Simulation summary

Within r2SCAN+rVV10, the reaction InCl3(g) → InCl2* + Cl* (dissociative adsorption) at two bonded surface atoms (bare Ge and bare Ge) on otherwise hydrogen-terminated Ge(110) surface (1.36 nm² cell) is found to have a length of the new In-Ge bond in the product of 2.59 Å and a length of the new Cl-Ge bond in the product of 2.21 Å.